We ran r2SCAN on CdIn$_2$GeN$_4$ (space group I-42m, no. 121) and found that its volume is 14.3 Å³ per atom. We ran r²SCAN+rVV10 on tetragonal InGaAs$_2$(100) [zincblende (110)] on an orthorhombic ScAlN$_2$(010) [wurtzite (10-10)] substrate and found that its work of separation is 1.30 J/m², its shortest distance across is 2.19 Å and its interface dipole is 2.20 eV. When ZrSi2-type HfGe$_2$(010) on a kesterite Cu$_2$ZnGeTe$_4$(001) substrate is calculated with r²SCAN+rVV10 (remark: this method failed a lab check: work of separation), the work of separation is 1.76 J/m². When cubic BaF$_2$(110) on a cubic InP(110) substrate is calculated with r²SCAN+rVV10, the work of separation is 0.674 J/m², the shortest distance across is 2.23 Å and the interface dipole is -2.70 eV. We ran r2SCAN on W6RuC7 (space group P-6) and found that its mass that the first step takes up as Ni is 109.4 %. We ran r²SCAN+rVV10 with HSE06 band edges on 1L-MoSe$_2$ contacted by Co(10-10) (remark: this method failed a lab check: a barrier's change between two contacts, against spectra) and found that its electron barrier is 0.719 eV and its hole barrier is 1.09 eV. We ran r²SCAN+rVV10 on cubic BaNbO$_3$(100) on a cubic NaF(100) substrate (remark: this method failed a lab check: work of separation) and found that its work of separation is 0.697 J/m². We ran r²SCAN+rVV10 with HSE06 band edges on the TiO$_2$(110) [P4$_2$/mnm]/monoclinic HfS$_3$(001) interface and found that its valence offset (film less substrate) is -1.66 eV and its conduction offset (film less substrate) is -0.225 eV. We ran r²SCAN with HSE06 band edges on the W/InAs(110) interface (remark: this method failed a lab check: a barrier's change between two contacts on one III–V crystal; this method failed a lab check: a barrier's change between two nitrides or other such compounds on Si or Ge) and found that its electron barrier is -0.304 eV and its hole barrier is 0.553 eV. When bcc Mo(110) on a rhombohedral MgCN$_2$(01-12) substrate is calculated with r²SCAN+rVV10 (remark: this method failed a lab check: work of separation), the work of separation is 1.18 J/m². We ran r²SCAN+rVV10 on orthorhombic SnS(100) on a SnSe(100) [Pnma] substrate, coincidence cell 2 and found that its work of separation is 0.361 J/m², its shortest distance across is 3.37 Å and its interface dipole is -0.0738 eV. When monoclinic MgMoO$_4$(010) on a tetragonal CuInS$_2$(101) substrate is calculated with r²SCAN+rVV10, the work of separation is 0.372 J/m², the shortest distance across is 2.23 Å and the interface dipole is -0.560 eV. When the cubic InP(110)/tetragonal CdSnP$_2$(101) interface, coincidence cell 3 is calculated with r²SCAN+rVV10 with HSE06 band edges, the valence offset (film less substrate) is -0.113 eV and the conduction offset (film less substrate) is 0.0701 eV. We ran r²SCAN+rVV10 on P-3m1 MgBr2(0001) on P63/mmc MoTe2(0001) and found that its work of separation is 0.223 J/m², its shortest distance across is 3.77 Å and its interface dipole is -0.112 eV. When Fm-3m LiF(100) on Pnma CuSbS2(001) is calculated with r²SCAN+rVV10, the work of separation is 0.227 J/m², the shortest distance across is 3.12 Å and the interface dipole is -0.264 eV. We ran r²SCAN+rVV10 with HSE06 band edges on Fm-3m TiN(100) on Fm-3m SrS(100), fit 2 (remark: this method failed a lab check: a barrier's change between two metals on one substrate) and found that its electron barrier is 0.744 eV and its hole barrier is 2.67 eV. When Sc3GaO (space group Pm-3m) is calculated with r2SCAN, the volume is 16.3 Å³ per atom. When bilayer NbSe2Br2 (group 12) is calculated with r²SCAN+rVV10, the normal stiffness is 42.6 GPa/nm, the shear stiffness is 9.83 GPa/nm and the gap between the layers' outermost nuclei is 2.25 Å. When the β-Al$_{0.25}$In$_{0.5}$Ga$_{1.25}$O$_3$/β-(Al$_x$Ga$_{1-x}$)$_2$O$_3$ (x = 0.25) heterojunction (substrate: β-Al$_{1.25}$In$_{0.5}$Ga$_{0.25}$O$_3$(−201)) is calculated with a dielectric-dependent hybrid + spin-orbit coupling, the electron barrier from the first layer into the second is 0.300 eV, the computed first layer's gap is 4.66 eV and the computed second layer's gap is 5.28 eV. When fcc Pt(100) on a fcc Cu(100) substrate is calculated with r²SCAN+rVV10, the work of separation is 4.10 J/m², the shortest distance across is 2.43 Å and the contact potential is 1.21 eV. When the γ-AgI(100)/monoclinic Ag$_2$SiS$_3$(001) interface is calculated with r²SCAN+rVV10 with HSE06 band edges, the valence offset (film less substrate) is 0.486 eV and the conduction offset (film less substrate) is 0.254 eV. When ThCr2Si2-type LaCo$_2$Si$_2$ (partner: Cu(111)) is calculated with a learned potential, on a structure that it relaxed and DFT didn't, the work of adhesion to Cu(111) by a learned potential, on a structure that it relaxed and DFT didn't is 2.55 J/m². We ran r²SCAN+rVV10 on β-YSF(10-10) on a tetragonal K$_2$MgH$_4$(001) substrate and found that its work of separation is 0.321 J/m², its shortest distance across is 2.33 Å and its interface dipole is 0.891 eV. When I41/amd TiO2(112) on Pm-3m TlBr(110), fit 3 is calculated with r²SCAN+rVV10 with HSE06 band edges, the valence offset (film less substrate) is -2.27 eV and the conduction offset (film less substrate) is -0.529 eV.